crystal	system	method	remark	result
a-InGaZnO4	In atom (bonded to 5 O; 3.78 Å from the defect) at interstitial H (charge -1; as H on metal; nearest metals In at 1.9 Å, In at 2.0 Å, Zn at 3.3 Å, Zn at 3.3 Å and Ga at 3.3 Å)	r2SCAN	such values missed their lab check, which had only other elements; a learned potential made the glass; usually not the lowest form at this charge	¹¹⁵In C_Q -304 MHz; η (EFG) 0.43
free pair of neutral calcium and selenium atoms	lowest-energy state found, classical scattering from the repulsive branch, Se incident on Ca at rest, as a function of laboratory energy	scalar-relativistic r2SCAN	not checked against measurements	−(1/N)(dE/dx)_n at E = 297 eV 535 eV Å²; −(1/N)(dE/dx)_n at E = 891 eV 945 eV Å²; −(1/N)(dE/dx)_n at E = 2970 eV 1530 eV Å²; −(1/N)(dE/dx)_n at E = 8911 eV 2260 eV Å²
RuO4 on hydroxyl-covered wurtzite ZnO (10-10) with μ1-OH, bridging OH and H2O densities of 3.0, 3.0 and 3.0 nm⁻², respectively	molecular adsorbate, areal density 0.75 nm⁻²	HSE06-D3//r2SCAN+rVV10	not checked against measurements	adsorption energy (negative if bound) -0.55 eV
Cl abstraction from SiClOC(CH3)(CHC(CH3)(O))* by the Ru/Si-terminated CsCl-type RuSi(110) surface to give SiOC(CH3)(CHC(CH3)(O))* and Cl*	-	r2SCAN+rVV10//rev-vdW-DF2	not checked against measurements	surface reaction energy ΔE, each adsorbate in its own cell 0.79 eV